DFT results

AB-type thermal ALD of Rh on Rh(111) (A = Rh(CO)2(EtCp), B = (CH3)2NNH2), doses: 10 Pa for 2 s then 100 Pa for 10 s, with 5 s purges
functional: a mean-field microkinetic model on optB88-vdW//rev-vdW-DF2 (worse than guessing on published processes)
remark: this model missed its lab check; the model has no sink for the precursor's carbon, so any that stays limits growth; no growth of Rh, with solid C favoured; that may be false, as this functional puts deposition too far uphill
net Rh growth per cycle (200 °C): 0.053 atoms/nm²